[r2SCAN with a full core hole] amorphous-phase InGaZnO4, O atom (of a hydroxyl; neighbours In at 2.05 Å (which has 6 O), In at 2.12 Å (6 O); H at 0.978 Å; 0.98 Å from the defect) at interstitial H (charge +1; as a hydroxyl; nearest metals Ga at 2.3 Å, In at 2.5 Å, Zn at 2.5 Å, In at 2.8 Å and In at 3.4 Å), broadened by 1 eV, energy scale aligned to the experimental peak of ZnO (remark: not checked against measurements; a learned potential made the glass; includes a lasting rearrangement of the glass): O K-edge XAS peak cross-section (1st of 2 peaks) = 0.76 Mb, O K-edge absorption cross section at the 2nd of 2 peaks = 1.25 Mb